Calculated properties

Q: What does rev-vdW-DF2//r2SCAN+rVV10 give for the reaction O(g) → O(surface) on initially bare Al(100), after adsorbing 9.4 O per nm² (1.27 nm² cell) (remark: r2SCAN+rVV10 missed its lab check; a rebuilt layer, which a real surface needn't reach)?
A: The average reaction energy from zero to this coverage is -7.89 eV.

Q: What does r2SCAN+rVV10 give for 1L-GeSe in the SnS-type phase (at +4% strain along the zigzag axis with the other axis held, uniform polarization reversal at fixed lattice, s is the path length over all atoms) (remark: not checked against measurements)?
A: The cation off-centring along the armchair axis at path coordinate s = 0.2 Å is 0.51 Å, the cation off-centring along the armchair axis at path coordinate s = 0.39 Å is 0.39 Å, the cation off-centring along the armchair axis at path coordinate s = 0.64 Å is 0.22 Å, the cation off-centring along the armchair axis at path coordinate s = 0.94 Å is 0.05 Å and the cation off-centring along the armchair axis at path coordinate s = 1.17 Å is 0.00 Å.

Q: What does ωB97M-V//PBE0-D3(BJ) give for the gas-phase reaction Al(EtCp)Cl2 → Al(CH3)Cl2 + cyclo[C(CH2)CHCHCHCH] (remark: this method missed its lab check on main-group barriers; a bond opens before this saddle, over an unknown barrier)?
A: The single-step activation enthalpy at 298 K is 221.3 kJ mol⁻¹.

Q: What does HSE06 give for V_O + 2 Cl near the amorphous SiO2/amorphous InGaZnO4 interface, model 2 (0.5 Å into the a-InGaZnO4 from interface 1) (remark: one site in one model; includes a wider rearrangement of the stack; not checked against measurements)?
A: The energy required to remove 2 Cl as free atoms, with the charge staying at 0 is 6.63 eV.

Task: estimate the HSE06-D3(BJ)//r2SCAN+rVV10 result for the reaction MoCl5 → MoCl4* + Cl* at a full inhibitor layer of bis(dimethylamino)dimethylsilane (bound by SiMe2(NMe2)2 + H* → SiC4H12N* + C2H7N; 1.8 per nm²), less one molecule per cell, on amorphous Al2O3 film surface with an areal OH density of 7.2/nm² (slab cell with a surface area of 1.11 nm²) (remark: not checked against measurements; one patch of a glass that a learned potential made; the slab has a lower form).
Answer: final-state energy with products adsorbed, relative to reactants at infinite separation -1.76 eV

Q: What does rev-vdW-DF2 give for *Al(CH3)3 decomposition to *Al(CH3)2 + *CH3 over the Al-terminated (001) facet of θ-phase CuAl2 with acetylacetonate (acac) preadsorbed at 1.6 nm⁻² (1.83 nm² cell, acac: acetylacetonate) (remark: this method missed its lab check on clean surfaces' barriers)?
A: The transition-state energy referenced to the vapour-phase reactant is -0.70 eV.

Task: estimate the ωB97X-D3(BJ) result for gaseous Fe(chd)(CO)2⁺ (doublet, cation of: dicarbonyl(1,3-cyclohexadiene)iron).
Answer: zero-point energy 3.889 eV

Task: estimate the transition-state theory on ωB97M(2)//PBE0-D3(BJ) result for the gas-phase reaction Ti(nPr)Cl3 → TiHCl3 + propene (remark: not checked against measurements; the saddle lies below the separated products).
Answer: lg(k∞/s⁻¹) at T = 200 °C -1.3, lg(k∞/s⁻¹) at T = 300 °C 1.3 and lg(k∞/s⁻¹) at T = 400 °C 3.1

Task: estimate the PBEsol (partly with r2SCAN force constants) + T-matrix and Boltzmann transport result for sulfur incorporated on the carbon sublattice (S(C)) in β-SiC (q = +2, without phonon-carrier scattering) (remark: the same calculation in r2SCAN missed its lab check on dopants that give free carriers; the defect's scattering is probably a little low; may not be converged in the phonon mesh).
Answer: defect concentration giving Δκ_L/κ_L,0 = −10% at room temperature 9.5e+18 per cm³ and defect concentration giving Δκ_L/κ_L,0 = −50% at room temperature 2.1e+20 per cm³

Q: What does r2SCAN+rVV10 give for polar orthorhombic (Pca21) Hf0.5Zr0.5O2 with Si on 3.12% of the cation sites and uncompensated vacancies on 1.56% of the O sites (stress-free, one quasi-random Zr16Hf15SiO63 cell, single domain, axis 1 the long one and 3 along the polarization as counted from fluorite) (remark: not checked against measurements)?
A: The elastic constant C44 is 87 GPa, the elastic constant C55 is 89 GPa and the elastic constant C66 is 120 GPa.

Task: estimate the r2SCAN+rVV10 with HSE06 band edges result for arsenic at an interstitial site (As(i)) in 2H-MoS2 (P63/mmc, hexagonal) (remark: a lower state may be missing; a charge may not be stable).
Answer: triple donor level (3+/2+) above E_v 0.09 eV and triple donor level (3+/2+) below E_c 1.39 eV

Task: estimate the PBE0-D3(BJ)/SMD//B3LYP-D4 with no outer waters result for the aqueous conversion of [TeCl3(OH)(H2O)] (distorted square pyramidal, singlet) to [TeCl3(OH)] (seesaw, singlet) (equation balanced using liquid H2O) (remark: not checked against measurements).
Answer: standard Gibbs energy change (ΔG°, 25 °C) 8.7 kJ mol⁻¹

Q: What does ωB97M-V/SMD//B3LYP-D4 with no outer waters give for the aqueous conversion of [ZrF(OH)2(H2O)4]⁺ (pentagonal bipyramidal, singlet) to [ZrF(OH)2(H2O)3]⁺ (octahedral, singlet) (balanced by liquid water) (remark: not checked against measurements)?
A: The standard Gibbs energy change (ΔG°, 25 °C) is -11.9 kJ mol⁻¹.

Task: estimate the LAK on r2SCAN geometries result for GaAs (F-43m) at 6.25% C occupancy of the As site (1.4×10²¹ C atoms per cm³) (periodic dopants in charge state q = 0, undoped lattice parameters from r2SCAN, w/o SOC) (remark: not checked against measurements).
Answer: number of mobile holes per impurity atom 1

Q: What does r²SCAN give for an O atom (bonded to 1 In, 1 Ga and 2 Zn; 3.96 Å from the defect) at an O vacancy (charge 0; the missing O was bonded to 2 In, 1 Ga and 1 Zn; nearest metals Zn at 1.8 Å, Ga at 1.9 Å, In at 2.6 Å, In at 2.6 Å and Ga at 3.3 Å) in reduced-density amorphous InGaZnO4 (ρ = 4.75 g cm⁻³) (remark: such values missed their lab check; a learned potential made the glass)?
A: The electric quadrupole coupling constant C_Q of the O-17 nucleus is -2.71 MHz and the electric field gradient asymmetry parameter is 0.25.

Task: estimate the r²SCAN result for GaAs (F-43m) with Be on 3.7% of the Ga sites (8.1×10²⁰ cm⁻³) (periodic array of neutral dopants, at the undoped r2SCAN lattice) (remark: not checked against measurements).
Answer: difference in Fermi level depth in the valence band (with SOC minus without, undoped host, rigid bands, equal hole count) 0.097 eV